First-principles data

AgHg2Te2I [Cm]; HSE06 with spin-orbit coupling; overall proportion of VBM spin polarization along one axis from HSE06: 74 %; HSE06 spin splitting at the conduction band minimum: 16 meV; linear spin-splitting coefficient at the conduction band minimum (HSE06): 1.29 eV Å; relative weight of the Rashba component in the HSE06 conduction-band-edge spin texture: 96 %; proportion of conduction band edge spin polarization along one axis, HSE06 hybrid functional: 56 %; overall uniaxial spin fraction at the conduction band minimum in HSE06: 56 %